Calculated properties

Within r2SCAN, BiRuSe (#14) is found to have a volume of 21.2 Å³/atom. Na4SrSb2 (R-3m) was studied in r2SCAN+rVV10, where its electron density of states mass equals 0.14 m_e, its effective density of conduction states at 300 K equals 1.2e+18 per cm³, its distance to the next conduction band equals 1.18 eV, its hole mass equals 0.59 m_e, its hole density of states mass equals 1.9 m_e and its effective density of valence states at 300 K equals 6.6e+19 per cm³. Sr₂Ag₆P₅ (#139) was studied in r2SCAN, where its energy of formation equals -0.38 eV/atom. Ca5In4Al (P4/mmm) was studied in r2SCAN, where its volume equals 27.8 Å³/atom. Mo₂CrFe₃ (#166) was studied in r2SCAN, where its theoretical band gap equals 0.00 eV. Within r2SCAN+U, Na₂LiPuBr₆ (#146) is found to have a net moment of 0.50 μB/atom. Rb₄AuI₂Cl (#10) was studied in r2SCAN+rVV10 shifted to the HSE06 gap, where its onset of direct absorption at 1 per μm equals 3.96 eV, its theoretical onset above band gap equals 0.01 eV, its onset of direct absorption at 10 per μm equals 4.15 eV, its direct absorption at 589 nm equals 0.00 per μm and its efficiency of an ideal solar cell 0.5 μm thick by direct absorption equals 0.0 %. Within r2SCAN shifted to the HSE06 gap with spin–orbit coupling, cotunnite-type PbBr2 (Pnma) is found to have a refractive index at long wavelengths of 2.42, an electronic permittivity of 5.85, a refractive index at 589 nm of 2.59, a birefringence at long wavelengths of 0.056, a birefringence at 589 nm of 0.067 and a Abbe number of 10. In the lab, it shows a refractive index of 2.53 (white light). Within r2SCAN, Ta₄Nb₄Pd (#139) is found to have an interband ε2 (0.5 eV) of 116, an interband ε2 (0.75 eV) of 72, an interband ε2 (1 eV) of 53, an interband ε2 (1.25 eV) of 43, an interband ε2 (1.5 eV) of 35 and an interband ε2 (2 eV) of 23. NbCo₄In (#216) was studied in r2SCAN, where its energy of formation equals -0.01 eV/atom. Within r2SCAN+rVV10, CsRb(NH₂)₂ (#6) is found to have a volume of 15.9 Å³/atom. Re₂O₄Cl₅ (#2) was studied in r2SCAN+rVV10, where its distance to the next valence band of its spin equals 0.00 eV. berthierite (FeSb₂S₄) was studied in r2SCAN shifted to the HSE06 gap, where its refractive index at 589 nm (along a) equals 3.69, its refractive index at 589 nm (along b) equals 3.60 and its refractive index at 589 nm (along c) equals 3.32. Within r2SCAN, Y₃IrPtAgIn₃ (#174) is found to have a field gradient Vzz (Y) of 6.15 ×10²¹ V/m², a field gradient's asymmetry (Y) of 0.39, a field gradient Vzz (Ag) of 4.73 ×10²¹ V/m², a field gradient's asymmetry (Ag) of 0.00, a field gradient Vzz (In) of -9.87 ×10²¹ V/m² and a field gradient's asymmetry (In) of 0.46. NaLiCu₂O₄ (#8) was studied in r2SCAN, where its hole mass (along b) equals 1.6 m_e and its hole mass (at 3° from a) equals 25 m_e. Within r2SCAN, Ni₂SnS₃ (#164) is found to have an energy of formation of -0.43 eV/atom. YScNi₂Al (#44) was studied in r2SCAN, where its states at the Fermi level equals 0.59 per eV per atom. Na4Co7(PO4)6 (Cm) was studied in r2SCAN+U shifted to the HSE06 gap, where its refractive index at 589 nm (along b) equals 1.69, its refractive index at 589 nm (at 6° from c) equals 1.70 and its refractive index at 589 nm (nearly perpendicular to the bc plane) equals 1.72. CrVO4 (P2/c) was studied in r2SCAN+U, where its electrons per atom (filled shells, Cr 3d) equals 4.0, its band centre from the valence band top (filled shells, Cr 3d) equals -2.42 eV, its electrons per atom (filled shells, V 3d) equals 2.8, its band centre from the valence band top (filled shells, V 3d) equals -4.32 eV, its electrons per atom (filled shells, O 2p) equals 4.9 and its band centre from the valence band top (filled shells, O 2p) equals -3.55 eV. Y₂RuZn₆ (#164) was studied in r2SCAN, where its nearest neighbours (Ru–Zn) equals 2.56 Å and its nearest neighbours (Y–Zn) equals 3.00 Å. Within r2SCAN, Ca₄InGe₄ (#15) is found to have a mean Bader basin volume (Ca) of 15.1 Å³, a mean Bader basin volume (In) of 30.3 Å³ and a mean Bader basin volume (Ge) of 32.4 Å³. elpasolite Cs2LiYCl6 (Fm-3m) was studied in r2SCAN+rVV10, where its mean electron mass equals 1.60 m_e. Within r2SCAN, TaZnGa₂ (#119) is found to have an energy of formation of -0.17 eV/atom. Within r2SCAN+rVV10, C₁₂H₂₂Co₅O₁₄ (#2) is found to have an energy of formation of -0.72 eV/atom.